Calculated properties

| Compound | Symmetry | Functional | Result |
|---|---|---|---|
| monoclinic NbBaRbS₄ | P2₁/m | HSE | calculated electronic band gap 3.17 eV |
| SrMg11Rh | C2/m | r²SCAN | bulk modulus B 42 GPa |
| monoclinic ReLa₄Br₅ | C2/m | r2SCAN+rVV10 | hyperbolic bandwidth 0.45 eV; average imaginary part of the interband relative permittivity (800–2500 nm) 1.9 |
| monoclinic Ir₂Ni₃B₂ | C2/m | r²SCAN | ρλ figure of merit along the worst transport axis 12.7 ×10⁻¹⁶ Ω m² |
| tetragonal BiIn₂Pd₈ | P4/mmm | r²SCAN | Bader volume averaged over Pd sites 17.3 Å3; Bader volume averaged over In sites 14.6 Å3; Bader volume averaged over Bi sites 21.8 Å3 |
| NiGe | P63/mmc | r²SCAN | bulk modulus B 155 GPa |
| rhombohedral MnTlNa₂Cl₆ | R3 | r2SCAN+U+rVV10 shifted to the HSE06 gap | n∞ 1.98; optical dielectric constant 3.91; 589 nm refractive index 2.08; birefringence in the long-wavelength limit 0.094; birefringence (λ = 589 nm) 0.052; direct absorption onset at α = 1 μm⁻¹ 1.31 eV |
| monoclinic HfAg₂S₃ | C2/m | r²SCAN | CBM effective mass 1.30 mₑ |